Simulation summary

gaseous RuCl2Br2, name: dibromodichlororuthenium; ωB97M-V//ωB97X-D3(BJ); E(cation, optimized) − E(cation, neutral geometry): -0.06 eV; E(anion//anion) − E(anion//neutral): -1.03 eV